DFT results

PBE gives hauerite (MnS₂) (Pa3̄) a C33 of 98.7 GPa, a C44 of 35.0 GPa and a C66 of 35.0 GPa.